Simulation summary

PBEsol predicts that CdPbS2 (P-4m2) (same cell size and shape as CdHgS2) has a computed Eg^dir of 1.149 eV.
HSE06 gives B2AsSb (P-4m2) a computed Eg^dir of 1.492 eV.
As measured, unstrained SrSe (NaCl structure, Fm-3m) has a smallest direct gap of 4.47 eV (2 K, at X). HSE06@PBE gives rock-salt strontium selenide (under biaxial strain of +3% in the (001) plane, other dimensions fixed) a computed Eg^dir of 3.666 eV.
LDA predicts that InGaAlN3 (P3m1) (-2.4% biaxial strain in the (0001) plane) has a computed Eg^dir of 0.785 eV.
In experiments on unstrained CdTe (F-43m), the band gap is 1.5 eV (bulk). B3LYP predicts that zinc-blende CdTe (F-43m) (+3% biaxial strain in the (001) plane, other dimensions held) has a computed Eg^dir of 1.547 eV.
GW (G₀W₀@PBEsol) gives beta-strontium bromide (Fm-3m) a computed Eg^dir of 6.661 eV.
PBE gives zinc silicon nitride (R3m) ((0001) biaxial strain, ε = -1.5%) a computed Eg^dir of 0.866 eV.
Experimentally, unstrained ZnO (P63mc) has a band gap of 3.3 eV (298 K). RPBE predicts that wurtzite ZnO (P63mc) (-1% biaxial strain in the (0001) plane) has a computed Eg^dir of 1.061 eV.